Calculated properties

Meep, on r2SCAN run on FeSi-type manganese monosilicide finished: wire-grid extinction ratio at 365 nm = 26.7 dB, wire-grid transmittance at 365 nm = 66 %
Meep, on r2SCAN run on Mn₂Pt₅Ga (space group Cmmm) finished: wire-grid extinction ratio at 365 nm = 29.5 dB, wire-grid transmittance at 365 nm = 67 %
Meep, on r2SCAN+U with the gap of HSE06 run on MgFeCrO₄ (space group Imma) finished: wire-grid extinction ratio at 365 nm = 1.2 dB, wire-grid transmittance at 365 nm = 93 %
Meep, on r2SCAN run on Sc₈TiN₆ (space group R3̄) finished: wire-grid extinction ratio at 365 nm = 8.4 dB, wire-grid transmittance at 365 nm = 69 %
Meep, on r2SCAN run on Ba₄Bi₃O₁₀ (space group I4/mmm) finished: wire-grid extinction ratio at 365 nm = 4.4 dB, wire-grid transmittance at 365 nm = 81 %
Meep, on r2SCAN run on Hf₃Co₂In₃ (space group P6̄2m) finished: wire-grid extinction ratio at 365 nm = 32.8 dB, wire-grid transmittance at 365 nm = 65 %
Meep, on r2SCAN run on Co₃Al₂B₂ (space group Cmmm) finished: wire-grid extinction ratio at 365 nm = 21.9 dB, wire-grid transmittance at 365 nm = 67 %
Meep, on r2SCAN+rVV10 run on Sc₃Te₄ (space group R3m) finished: wire-grid extinction ratio at 365 nm = 20.0 dB, wire-grid transmittance at 365 nm = 67 %
Meep, on r2SCAN+rVV10 with the gap of G0W0 from r2SCAN run on stannite Cu₂CdGeTe₄, gap: G0W0, wavelength: 365, period: 100, width: 30, height: 150 finished: wire-grid extinction ratio at 365 nm = 24.4 dB, wire-grid transmittance at 365 nm = 67 %
Meep, on r2SCAN+U with the gap of HSE06 run on Ruddlesden-Popper K₃Mn₂F₇ finished: wire-grid extinction ratio at 365 nm = 0.0 dB, wire-grid transmittance at 365 nm = 97 %
Meep, on PBEsol run on Mn8Ge (space group I4/mmm), gap: HSE06, wavelength: 365, period: 100, width: 30, height: 150 finished: wire-grid extinction ratio at 365 nm = 35.6 dB, wire-grid transmittance at 365 nm = 71 %
Meep, on r2SCAN+U with the gap of HSE06 run on V₃O₆(AsO₄) (space group P1̄) finished: wire-grid extinction ratio at 365 nm = 0.1 dB, wire-grid transmittance at 365 nm = 96 %
Meep, on r2SCAN run on SnTe2 (space group R-3m) finished: wire-grid extinction ratio at 365 nm = 40.0 dB, wire-grid transmittance at 365 nm = 63 %
Meep, on r2SCAN run on MnAl₂Si (space group P6₃/mmc) finished: wire-grid extinction ratio at 365 nm = 48.7 dB, wire-grid transmittance at 365 nm = 54 %
Meep, on r2SCAN+U with the gap of HSE06 run on BaV₄O₉ (space group P4/n) finished: wire-grid extinction ratio at 365 nm = 0.0 dB, wire-grid transmittance at 365 nm = 96 %
Meep, on r2SCAN run on Sr₂Pt₆Zn₃ (space group R3̄c) finished: wire-grid extinction ratio at 365 nm = 27.6 dB, wire-grid transmittance at 365 nm = 66 %